Computed values

| compound | case | theory | remark | shortest Co-Al distance [Å] | shortest Co-Sc distance [Å] | Bader charge of the Co solute [e] | expansion normal to the boundary, relative to the clean one [Å] |
|---|---|---|---|---|---|---|---|
| cobalt substituting for Al at the Σ11 (113)[1-10] symmetric tilt grain boundary in L1₂ Al3Sc | 0.9 solutes per nm² of boundary | r²SCAN | the solute's site lies off the boundary plane | 2.59 | 2.85 | -1.06 | -0.04 |